Computed values

GaCsP (Immm) by r²SCAN+rVV10 -> enthalpy of formation -0.49 eV/atom
AuBiO3 (Pnma) by r²SCAN+rVV10 -> enthalpy of formation -0.77 eV/atom
Zr3Sb (I-4) by r2SCAN -> enthalpy of formation -0.58 eV/atom
Y5In2O2 (Imma) by r2SCAN -> enthalpy of formation -1.68 eV/atom